Simulation summary

CHGNet 0.3.0 (machine-learned potential) run on hexagonal Gd₂O₂S (space group P-3m1), +2.25% biaxial strain in the (11-20) plane finished: strain energy = 6.976 meV atom⁻¹, average in-plane stress (tensile positive) = 2.757 GPa
DFT (PBEsol) run on Ba₃Sc₄O₉ (space group R-3), -3% biaxial strain in the (0001) plane finished: strain energy = 25.45 meV atom⁻¹, average in-plane stress (tensile positive) = -9.774 GPa
r2SCAN meta-GGA run on PdPtCu₂O₄ (space group P2/m), -1% uniaxial strain along [001] (remark: doubtful) finished: strain energy = 1.045 meV atom⁻¹
PET-OMAD-S (machine-learned potential) run on ZnCd4S4Se (space group P1), -1.5% uniaxial strain along [010] finished: strain energy = 0.922 meV atom⁻¹, σ_uniaxial (tensile > 0) = -0.793 GPa
PET-MAD-S 1.6 (machine-learned potential) run on ordered InAs₀.₂Sb₀.₈ (space group R3m), +4.5% biaxial strain in the (0001) plane finished: strain energy = 36.81 meV atom⁻¹, average in-plane stress (tensile positive) = 3.672 GPa
SevenNet-0 (machine-learned potential) run on MnFeCo₂Ni (space group Fmm2), +1.2% biaxial strain in the (001) plane (remark: doubtful: it relaxed to a cell whose proportions differ from the given one's by over 8%) finished: strain energy = 5.278 meV atom⁻¹, average in-plane stress (tensile positive) = 5.951 GPa
PET-OMat-S (machine-learned potential) run on Y2AuPd3 (space group P4mm), +1% uniaxial strain along [100] finished: strain energy = 0.232 meV atom⁻¹, σ_uniaxial (tensile > 0) = 0.377 GPa
MEAM (force field) run on Pd₇Al (space group I4/mmm), +0.8% biaxial strain in the (001) plane finished: strain energy = 1.181 meV atom⁻¹, average in-plane stress (tensile positive) = 1.768 GPa
DFT-LDA run on Sn₅S₇ (space group P-3m1), +1.6% biaxial strain in the (0001) plane (remark: doubtful) finished: strain energy = 2.817 meV atom⁻¹
SevenNet-0 (machine-learned potential) run on TiAlO₃ (space group Pnma), -3% uniaxial strain along [010] finished: strain energy = 4.162 meV atom⁻¹, σ_uniaxial (tensile > 0) = -4.983 GPa
MEAM (force field) run on VPd₃ (space group Pm-3m), -0.5% biaxial strain in the (001) plane finished: strain energy = 0.428 meV atom⁻¹, average in-plane stress (tensile positive) = -0.958 GPa
PET-MAD-S 1.6 (machine-learned potential) run on Cd₃Hg₂ZnTe₆ (space group Cm), +1.5% biaxial strain in the (001) plane finished: strain energy = 3.122 meV atom⁻¹, average in-plane stress (tensile positive) = 0.973 GPa